amorphous InGaZnO₄ cooled from the melt at 3 K/ps, In atom (bonded to 5 O at 2.06 to 2.31 Å) (the higher in coupling of 2 such), sample 5, generated by quenching, no defect introduced by r2SCAN with semicore states (remark: such values missed their lab check, which had only other elements; a learned potential made the glass) -> ¹¹⁵In quadrupolar coupling constant C_Q 345 MHz